| crystal | symmetry | functional | remark | result |
|---|---|---|---|---|
| CdO2Sr2Te2Zn | P3m1, No. 156 | DFT-HSE06 | - | electron effective mass m* 0.23 m₀ |
| CaNi3Si2 | P6/mmm | TPSS | doubtful: it includes the strain energy of another functional's geometry | formation enthalpy -0.58 eV per atom |